Simulation summary

We ran DFT-PBEsol on Mg2CdHgZnSe5 [Cm] and found that its isotropic aggregate V_S is 1.788 km s⁻¹ and its θ_D^el is 201.6 K. We ran DFT-HSE06 on Zr2PdSb3 [#115] (-1.5% equibiaxial strain in (001)) and found that its volume is 21.8 A^3/atom. When Zr3Si3N8 [#166] is calculated with DFT-PBEsol, the orientationally averaged electronic relative permittivity ε_r,∞ is 8.911 and the mean long-wavelength refractive index is 2.985. We ran PET-MAD-S 1.6 (machine-learned potential) on HgCdSSe [#160] (remark: without LO-TO splitting) and found that its maximum zone-center phonon frequency (no LO-TO splitting) is 253 1/cm. We ran DFT-HSE06 on Ca2PbS3 [#164] and found that its calculated lowest direct band-gap energy E_dir is 2.819 eV and its m_h* (harmonic average over directions) is 0.424 m₀. We ran MS2 on Zr2As [#139] and found that its DOS near E_F (about ±0.2 eV) is 0.610 states/eV per atom. When TiFe [#65] is calculated with DFT-r2SCAN (remark: doubtful), the DOS near E_F (about ±0.2 eV) is 0.533 states/eV per atom, the spin polarisation in the vicinity of the Fermi level is -10.68 % and the largest single-site spin moment (m_max) is 2.174 μB. When Cs3Au2I [#71] is calculated with DFT-HSE06 (remark: without LO-TO splitting), the maximum zone-center phonon frequency (no LO-TO splitting) is 71 1/cm.